formula & system & functional & remark & Rh 3d5/2 BE (vs. E$_F$, one-point calibration to experiment) [eV] & binding energy offset of the rhodium 3d5/2 photoemission peak from the substrate's own peak [eV] \\
\hline
bare Rh(111) & surface Rh atom (bonded to 9 Rh, and to Ta of the adsorbate; 0.1 Å above the adsorbate-free surface's top heavy atom) beside the adsorbed product of the step TaCl5 → TaCl4* + Cl*, coverage 1.01 per nm² & RPBE ΔSCF on r2SCAN+rVV10 geometries & its lab check passed, but had no case like this; the product may have lower forms & 307.33 & 0.11 \\